Simulation summary

adsorbate-free Ir(111) surface, ordered monolayer of the phosphonic acid C11H25O3P (R-PO(OH)2 → RPO3H* + ½ H2, R = undecyl), 4.49 molecules per square nanometre, with 2 in the computational cell
functional: optB88-vdW on rev-vdW-DF2 geometries
remark: this kind of calculation missed its lab check; such changes were mostly too negative; noisy by about 0.05 eV
change in work function on coating: -2.08 eV